Calculations on the (0001) surface of 4H-Cu (P63/mmc) (10.5 Å film) with PBE+D3 yield a WF of 4.80 eV. In experiments on Cu (Fm-3m), the work function is 4.6 eV (typical value).